{"compound": "surface reaction CH2CHCHCH_ads → CH2CHCCH_ads + H_ads on single-crystal Rh(100)", "method": "harmonic transition-state theory on RPBE//rev-vdW-DF2", "log10(kf/s⁻¹) at 200 °C": 10.4, "log10(kf/s⁻¹) at 300 °C": 10.8, "log10(kf/s⁻¹) at 400 °C": 11.2, "base-10 logarithm of the per-site reverse rate constant in s⁻¹ at 300 °C and unit coverages": 7.4}
{"compound": "dissociation of adsorbed CH3CH(CH3)OH into adsorbed CH3C(CH3)OH and H on Ir(111) with 1.9 preadsorbed Cp ligands per nm²", "system": "in-plane cell area 1.61 nm²", "method": "harmonic transition-state theory on RPBE//rev-vdW-DF2", "remark": "the layer has a lower arrangement that the search missed; may be too fast, as any rise to the separated fragments isn't counted; the reactant is unbound in this method, so this means little", "log10(kf/s⁻¹) at 200 °C": 3.4, "log10(kf/s⁻¹) at 300 °C": 5.0, "log10(kf/s⁻¹) at 400 °C": 6.2}
{"compound": "dissociation of adsorbed CH3OH into adsorbed CH3O and H on Br-precovered Mo(321) (6.3 Br atoms per nm²)", "system": "in-plane cell area 1.11 nm²", "method": "harmonic transition-state theory on optB88-vdW//rev-vdW-DF2", "remark": "the same calculation in rev-vdW-DF2 missed its lab check on clean surfaces' barriers", "log10(kf/s⁻¹) at 200 °C": 10.8, "log10(kf/s⁻¹) at 300 °C": 11.2, "log10(kf/s⁻¹) at 400 °C": 11.5, "base-10 logarithm of the per-site reverse rate constant in s⁻¹ at 300 °C and unit coverages": -1.5}
{"compound": "reaction Ru(tmm)(CO)3* → Ru(tmm)(CO)2* + CO* on Al-terminated RuAl(100) precovered with 5.0 C2H5 per nm²", "system": "1.61 nm² cell, tmm: trimethylenemethane", "method": "harmonic transition-state theory on r2SCAN+rVV10//rev-vdW-DF2", "remark": "the same calculation in rev-vdW-DF2 missed its lab check on clean surfaces' barriers; DFT didn't follow the whole path; may be too fast, as any rise to the separated fragments isn't counted", "log10(kf/s⁻¹) at 200 °C": -11.3, "log10(kf/s⁻¹) at 300 °C": -7.6, "log10(kf/s⁻¹) at 400 °C": -5.0, "base-10 logarithm of the reaction probability per incident gas molecule at 300 °C, if not blocked by the layer": -21.3}
{"compound": "reaction O2* → 2 O* on Ru(10-15) precovered with 0.6 cymene per nm²", "system": "1.69 nm² cell, cymene: p-cymene", "method": "harmonic transition-state theory on RPBE//rev-vdW-DF2", "remark": "an adsorbed state may be short-lived; it may split as it lands; the search may have missed a lower arrangement of the layer", "log10(kf/s⁻¹) at 200 °C": 11.1, "log10(kf/s⁻¹) at 300 °C": 11.4, "log10(kf/s⁻¹) at 400 °C": 11.7}
{"compound": "the reaction Al(dmap)(CH3)* → Al(dmap)* + CH3* on Al/Cu-terminated η2-CuAl(001) (axes b < c < a)", "system": "dmap: 1-dimethylamino-2-propoxide", "method": "harmonic transition-state theory on r2SCAN+rVV10//rev-vdW-DF2", "remark": "the same calculation in rev-vdW-DF2 missed its lab check on barriers; the barrier may be too low, as DFT didn't follow the whole path", "log10(kf/s⁻¹) at 200 °C": 4.0, "log10(kf/s⁻¹) at 300 °C": 5.6, "log10(kf/s⁻¹) at 400 °C": 6.7, "base-10 logarithm of the per-site reverse rate constant in s⁻¹ at 300 °C and unit coverages": 4.4}
{"compound": "reaction Ni(acac)2* → Ni(acac)* + acac* on Al/Ni-terminated NiAl(110) precovered with 21.9 Ni per nm²", "system": "1.64 nm² cell, acac: acetylacetonate", "method": "harmonic transition-state theory on RPBE//rev-vdW-DF2", "remark": "the program warned about an electronic state; may include the slab's own magnetism; only an estimate, as no saddle converged; may be too fast, as any rise to the separated fragments isn't counted", "log10(kf/s⁻¹) at 200 °C": 10.2, "log10(kf/s⁻¹) at 300 °C": 11.0, "log10(kf/s⁻¹) at 400 °C": 11.5}